Simulation summary

According to HSE06, the H(i)-Nb(Zr) complex in monoclinic zirconium oxide (No. 14) (charge +1, spin 1/2, about C1 symmetry, nucleus: Zr with 7 O at 2.05 to 2.26 Å, 3.54 Å from the atom with the most spin) (remark: hardly checked against measurements for such a metal; the isotropic part lacks core polarization) has a b(⁹¹Zr) (axial hf coupling, A∥ = a + 2b) of -0.50 MHz.